Computed values

rev-vdW-DF2 predicts that the reaction chd* → cyclo[CH2CHCHCHCHCH]* + H* on Si-terminated C54-TiSi2(111) (chd: 1,3-cyclohexadiene) has a C-H bond length in the transition state (breaking bond) of 1.54 Å, a magnitude of the TS imaginary frequency with the slab atoms held fixed of 850 cm^-1, a net adsorbate charge at the transition state from Bader analysis of -0.77 e and a zero-point energy correction to the forward activation energy of -0.17 eV.